When one impact of a neutral 15 eV Ar atom on initially bare Si(100), with buckled dimers (p(2×2)), after adding 10.2 Cl per nm² (incident along the normal, aimed at a point 0.1 Å from the highest atom, which is Cl, on a line that passes 0.10 Å from Cl 1.0 Å above the top and 1.68 Å from Si at the top, slab at 0 K) is calculated with r2SCAN molecular dynamics (remark: not checked against measurements; one trajectory, not a mean), the energy along the normal that the reflected Ar lacks to escape is 0.01 eV and the lateral kinetic energy of the reflected Ar (as it comes clear) is 0.02 eV.